Simulation summary

## AgZnSH (R-3m)
PBEsol results
average electron effective mass: 0.56 mₑ

## Bi3 K1 Mg4 (R-3m)
LDA results
heat of formation: -0.3 eV atom⁻¹

## rocksalt sodium fluoride, biaxial ε_∥ = +3%, (111) plane
r2SCAN results
theoretical bandgap: 7.1 eV
observed: unstrained NaF (NaCl structure, Fm-3m): band gap = 11.6 eV

## Fe2 In1 Re1 (Fm-3m), at the lattice parameters of MnFe2In
v2-sregTM results
magnetic moment: 0.5 Bohr magnetons per atom

## Cr2 Hf1 Mo2 Zr1 (Imm2)
r2SCAN results
average bond length from Mo to its 6 closest atoms: 2.604 angstrom

## Pt5 Zr1 (Cmmm)
AM05 results
density of states within about 0.2 eV of the Fermi energy: 0.748 states/eV per atom

## Pb2 S3 Sr1 (Immm)
r2SCAN+rVV10 results
theoretical smallest valence-to-conduction band gap at the same k-point: 1.804 eV

## Ce4 Ge3 Mn4 Si1 (I4mm), at 5 GPa
MACE-MPA-0 (machine-learned potential) results
lowest optical-branch frequency at the BZ center (negative for an imaginary mode): 72.13 cm-1

## Al1 B3 N1 Sb3 (R3m)
HSE06 results
density of states within about 0.2 eV of the Fermi energy: 0.231 states/eV per atom

## Sr4Se2BrCl3 (Cm)
r2SCAN results
static ε_r: 7

## V1 W2 Zr1 (P4/mmm), at the lattice parameters of NbVW2
r2SCAN results
theoretical bandgap: 0.0 eV

## Ca1 Cd1 O4 V1 (Cm)
PET-OMat-S (machine-learned potential) results
V/N: 14 Å³/atom

## Ca2 In1 N1 Pd1 (P4/mmm)
HSE06 results
compression modulus: 70 GPa

## Nb2NiSi2 (Immm)
MACE-MPA-0 (machine-learned potential) results
compression modulus: 217 GPa

## zincblende gallium antimonide, biaxial ε_∥ = -1%, (001) plane
PBEsol results
V/N: 28 Å³/atom

## Cu1 In2 (Fm-3m)
HSE06 results
heat of formation: -0.1 eV atom⁻¹

## Cu2 In1 Sn3 (P-6m2)
PET-OMat-S (machine-learned potential) results
heat of formation: 0.1 eV atom⁻¹

## Cd1 Se1 Te3 Zn3 (Amm2)
r2SCAN results
maximum first-shell Cd–neighbour separation r_max: 2.809 angstrom

## gamma-indium monoselenide (R3m)
LDA results
theoretical bandgap: 0.2 eV
observed: band gap = 1.32 eV (rhombohedral, indirect)

## Ag2 Ca3 Zn1 (P2/m)
HSE12 results
theoretical bandgap: 0.0 eV

## BaTiF6 (Fm-3m)
LDA results
shear modulus (VRH average): 17.26 GPa
E_Hill: 46.71 GPa
C11: 139.4 GPa
C12: 9.64 GPa
C44: 3.90 GPa

## SrAgZn (P4/nmm)
PBEsol results
basal-plane ρλ: 12.00 10⁻¹⁶ Ω m²
ρλ along the c-axis: 34.31 10⁻¹⁶ Ω m²
ν (Hill average): 0.325
polycrystalline longitudinal sound velocity: 3.187 km s⁻¹
v_t (polycrystal): 1.621 km s⁻¹
θ_D^el: 185.3 K

## Br2 Cu1 H4 O2 (C2/m)
PBEsol results
remark: not the ground state
average of the 2 shortest interatomic distances from the Cu site: 1.910 angstrom

## Br3 Cl1 S4 Ti2 (P1)
rVV10 results
heat of formation: -1.2 eV atom⁻¹